Calculated properties

Formula  Symmetry  Theory  Result
Sm<sub>2</sub>CoGa<sub>8</sub>  P4/mmm  PBEsol  crystallographic density D<sub>x</sub> 7.75 g/cm3; energy above the convex hull of competing phases 22 meV per atom; DOS(E<sub>F</sub>) 0.36 per eV per atom
Cu2TiGa  Fm-3m  r²SCAN  crystallographic density D<sub>x</sub> 7.67 g/cm3; energy above the convex hull of competing phases 19 meV per atom; cohesive energy per atom 4.09 eV/atom; DOS(E<sub>F</sub>) 0.39 per eV per atom